DFT results

When NaBeAs (P63/mmc) is measured, the density is 3.16 g/cm³ (Ni2In type, directly measured density). At the DFT (r2SCAN) level, NaBeAs (space group P6$_{3}$/mmc, no. 194) shows a ρ$_{calc}$ of 3.17 g/cc and a cohesive energy (E$_{coh}$) of 3.12 eV atom⁻¹.

According to r²SCAN+rVV10 with HSE06 band edges, the NbS$_{2}$–1L-PbI$_{2}$ interface (remark: this method failed a lab check: a barrier's change between two contacts, against spectra) has an electron Schottky barrier of 1.91 eV and a hole Schottky barrier of 0.675 eV.

According to r²SCAN+rVV10, AlGaAs$_{2}$(100) [P-4m2] [zincblende (110)] with a Cu$_{3}$Al(100) [Pmmn] overlayer (remark: this method failed a lab check: work of separation) has a work of separation of 1.52 J m⁻².

At the DFT (r2SCAN) level, Ca$_{3}$MgHf$_{3}$ZrO$_{12}$ (space group P1, no. 1) shows a net spin moment of 0.00 Bohr magnetons per atom.